Computed values

## F-substituted monolayer MoS2 (2.9 F per nm² on S sites), recoil ejection of MoF from the surface, outward-normal kick to the whole MoF group incl. shared ligands, 5 Mo-S and 1 F-Mo bonds to the surface, Mo 1.53 Å below the highest atom, 1.40 nm² cell, 0 K, one trajectory, 14.24 eV recoil
r²SCAN molecular dynamics results
normal translational energy of MoF at t = 117.69 fs: 2.94 eV
normal translational energy of MoF at t = 142.1 fs: 2.19 eV
normal translational energy of MoF at t = 168.25 fs: 1.44 eV
normal translational energy of MoF at t = 204.14 fs: 0.92 eV
normal translational energy of MoF at t = 249.91 fs: 0.63 eV